{"formula": "ZrHfO4", "sg": "Pc", "case": "oxygen vacancy neighboring hafnium-site scandium, polar orthorhombic phase, Hf and Zr in alternate (001) planes, charge 0, spin 1/2, on the O site with 2 Hf and 1 Zr at a mean 2.11 Å, about C1 symmetry, nucleus: Sc with 6 O at 2.11 to 2.29 Å, part of the defect, 3.91 Å from the atom with the most spin", "xc": "r2SCAN on HSE06 geometries", "remark": "transition-metal guests' couplings missed their lab check", "isotropic component of the ⁴⁵Sc hyperfine interaction [MHz]": 103, "axial anisotropic part b of the scandium-45 hyperfine tensor (A∥ = a + 2b) [MHz]": 12.7}